Computed values

Crystal, Space group, Case, Functional, Remark, Result
HfO2, Pca21, "Y on Hf's site next to Zr on Hf's site, charge +1, spin 1, about C1 symmetry, nucleus: O with 3 Hf at 2.06 to 2.30 Å and 1 O at 2.31 Å, 2.81 Å from the atom with the most spin", DD-PBE0 on HSE06 geometries, the electron may be partly the host's own, "Fermi contact hyperfine coupling a_iso of ¹⁷O -21.3 MHz; axial component of the ¹⁷O hyperfine tensor, (A∥ − A_iso)/2 -29.0 MHz; electric quadrupole interaction constant eQV_zz/h of O-17 -6.02 MHz; spin density integrated over the atom's Voronoi cell 0.359 electrons"
alpha-Al2O3, R-3c, "La on Al's site next to Si on Al's site, charge 0, spin 1/2, about C1 symmetry, nucleus: O with 3 Al at 1.81 to 2.01 Å, 2.35 Å from the atom with the most spin", PBEsol on HSE06 geometries, this charge is never the stable one, "Fermi contact hyperfine coupling a_iso of ¹⁷O -96.5 MHz; axial component of the ¹⁷O hyperfine tensor, (A∥ − A_iso)/2 -11.8 MHz; electric quadrupole interaction constant eQV_zz/h of O-17 1.85 MHz; spin density integrated over the atom's Voronoi cell 0.092 electrons"
HZO, No. 7, "Al–vacancy complex (Al_Zr–Va_O), polar orthorhombic phase, Hf and Zr in alternate (001) planes, charge 0, spin 1/2, on the O site with 2 Hf and 2 Zr at a mean 2.19 Å, about C1 symmetry, nucleus: O with 2 Hf at 2.06 to 2.07 Å and 1 Zr at 2.17 Å, 5.12 Å from the atom with the most spin", DD-PBE0 on HSE06 geometries, -, "Fermi contact hyperfine coupling a_iso of ¹⁷O -8.02 MHz; axial component of the ¹⁷O hyperfine tensor, (A∥ − A_iso)/2 -1.82 MHz; electric quadrupole interaction constant eQV_zz/h of O-17 1.92 MHz; spin density integrated over the atom's Voronoi cell 0.012 electrons"
monoclinic zirconium oxide, -, "Ge–Si complex (Ge_Zr–Si_Zr), charge -1, spin 1/2, about C1 symmetry, nucleus: O with 3 Zr at 2.12 to 2.19 Å, 2.57 Å from the atom with the most spin", HSE, this charge is never the stable one, "Fermi contact hyperfine coupling a_iso of ¹⁷O -72.8 MHz; axial component of the ¹⁷O hyperfine tensor, (A∥ − A_iso)/2 -12.8 MHz; electric quadrupole interaction constant eQV_zz/h of O-17 -0.54 MHz; EFG asymmetry parameter η 0.30; spin density integrated over the atom's Voronoi cell 0.093 electrons; s-orbital spin population in the atom's PAW sphere 0.009 electrons"
magnesia, No. 225, "Ti–vacancy complex (Ti_Mg–Va_Mg), charge +2, spin 1, about C2v symmetry, nucleus: O with 5 Mg at 2.13 to 2.24 Å, with the most spin, mean of 2 alike", PBEsol on HSE06 geometries, "HSE06, which gave the structure, may spread the hole too far", "Fermi contact hyperfine coupling a_iso of ¹⁷O -11.3 MHz; axial component of the ¹⁷O hyperfine tensor, (A∥ − A_iso)/2 -32.3 MHz; electric quadrupole interaction constant eQV_zz/h of O-17 -7.44 MHz; spin density integrated over the atom's Voronoi cell 0.482 electrons"
quartz (silicon dioxide), No. 154, "P–Zr complex (P_Si–Zr_Si), charge 0, spin 1/2, about C1 symmetry, nucleus: O with 1 P at 1.60 Å and 1 Si at 1.63 Å, 1.6 Å from the atom with the most spin", r2SCAN on HSE06 geometries, this charge is never the stable one; in a test radical the isotropic part was over 25% off the all-electron value, "Fermi contact hyperfine coupling a_iso of ¹⁷O -43.5 MHz; axial component of the ¹⁷O hyperfine tensor, (A∥ − A_iso)/2 -5.44 MHz"